DFT results

polar orthorhombic (Pca21) Hf$_{0.5}$Zr$_{0.5}$O$_{2}$ with La on 12.5% of the cation sites and W on 6.25% of the cation sites, unstressed, disorder represented by a single Hf$_{13}$Zr$_{13}$La$_{4}$W$_{2}$O$_{64}$ quasirandom cell by DFT (r2SCAN) (remark: not checked against measurements) => unit-cell edge length a 5.373 Å, cell parameter b 5.128 Å, c 5.165 Å
rocksalt-structured AlN with 12.5% of its cation sites taken by Mg and 12.5% by Hf, unstressed, disorder represented by a single Al$_{36}$Mg$_{6}$Hf$_{6}$N$_{48}$ quasirandom cell by DFT (LDA) (remark: not checked against measurements) => unit-cell edge length a 4.129 Å